First-principles data

[PET-OMat-S+D3(BJ) (machine-learned potential)] Mg2HgZn5S8 in P3m1: C44 = 19.90 GPa, isotropic Poisson ratio (VRH) = 0.337, v_L (polycrystal) = 4.945 km s⁻¹, v_t (polycrystal) = 2.450 km s⁻¹, θ_D from elastic constants = 297.3 K
[MACE-MPA-0 (machine-learned potential)] AlPd3Ca2 in R-3m, no. 166: C44 = 25.50 GPa, isotropic Poisson ratio (VRH) = 0.303, v_L (polycrystal) = 4.601 km s⁻¹, v_t (polycrystal) = 2.448 km s⁻¹, θ_D from elastic constants = 303.3 K
[MACE-MPA-0 (machine-learned potential)] Sr2CdO3 in I4/mmm: C44 = 54.30 GPa, isotropic Poisson ratio (VRH) = 0.236, v_L (polycrystal) = 5.323 km s⁻¹, v_t (polycrystal) = 3.128 km s⁻¹, θ_D from elastic constants = 407.3 K
[MACE-MPA-0 (machine-learned potential)] AlHfY in P4/nmm, no. 129: C44 = 26.88 GPa, isotropic Poisson ratio (VRH) = 0.335, v_L (polycrystal) = 4.098 km s⁻¹, v_t (polycrystal) = 2.040 km s⁻¹, θ_D from elastic constants = 235.1 K
[optPBE-vdW] InAuMg in F-43m, no. 216: C44 = 18.22 GPa, isotropic Poisson ratio (VRH) = 0.369, v_L (polycrystal) = 3.249 km s⁻¹, v_t (polycrystal) = 1.481 km s⁻¹, θ_D from elastic constants = 174.0 K
[MACE-MPA-0 (machine-learned potential)] Mg3Cd3Se2Te4 in P3m1: C44 = 10.59 GPa, isotropic Poisson ratio (VRH) = 0.345, v_L (polycrystal) = 3.400 km s⁻¹, v_t (polycrystal) = 1.653 km s⁻¹, θ_D from elastic constants = 171.9 K
[PET-MAD-S 1.6 (machine-learned potential)] BaB2HfO6 in R-3, no. 148: C44 = 21.59 GPa, isotropic Poisson ratio (VRH) = 0.327, v_L (polycrystal) = 5.203 km s⁻¹, v_t (polycrystal) = 2.639 km s⁻¹, θ_D from elastic constants = 374.4 K
[PBEsol] ZnAgNaSiTe4 in I-4, no. 82: C44 = 0.93 GPa, highest phonon frequency at q = 0 for the cell used in the calculation = 344.8 cm-1, isotropic Poisson ratio (VRH) = 0.448
[PET-MAD-S 1.6 (machine-learned potential)] AlGaScN3 in P63mc, no. 186: C44 = 60.74 GPa, isotropic Poisson ratio (VRH) = 0.306, v_L (polycrystal) = 8.096 km s⁻¹, v_t (polycrystal) = 4.282 km s⁻¹, θ_D from elastic constants = 621.8 K
[PET-OMat-S (machine-learned potential)] TiRu4Zn2Ge in P4/mmm: C44 = 99.61 GPa, isotropic Poisson ratio (VRH) = 0.314, v_L (polycrystal) = 5.617 km s⁻¹, v_t (polycrystal) = 2.927 km s⁻¹, θ_D from elastic constants = 405.1 K
[PET-OMAD-S (machine-learned potential)] In2ScAlAs4 in R3m: C44 = 8.10 GPa, isotropic Poisson ratio (VRH) = 0.378, v_L (polycrystal) = 4.094 km s⁻¹, v_t (polycrystal) = 1.815 km s⁻¹, θ_D from elastic constants = 204.1 K
[PET-OMat-S (machine-learned potential)] ScHf2N in P63/mmc, no. 194: C44 = 43.63 GPa, isotropic Poisson ratio (VRH) = 0.266, v_L (polycrystal) = 4.486 km s⁻¹, v_t (polycrystal) = 2.534 km s⁻¹, θ_D from elastic constants = 321.4 K